{"compound": "V_O near the a-HfO2/a-SiO2 interface", "system": "at a depth of 5.5 Å in amorphous HfO2 from interface 1", "method": "HSE06", "remark": "one site in one model; a lower structure may be missing; this method missed its lab check", "transition level above valence band of amorphous HfO2 (+2/+1) [eV]": 3.72}